First-principles data

Interstitial hydrogen (H(i)) in CuBTe2 in I-42d was studied in the study of a defect (r2SCAN, against HSE06's band edges), where its defect formation energy E_f (E_F at midgap, most favorable chemical potentials) equals 0.92 eV.